Compound & System & Functional & Remark & Energy of mixing from Al2PBr and Ga2PBr as such sheets [meV/atom] \\
\hline
AlGaPBr & free-standing 2D crystal & SevenNet-l3i5 (machine-learned potential) & doubtful: the cell and its end members may not have kept one structure & -29.27 \\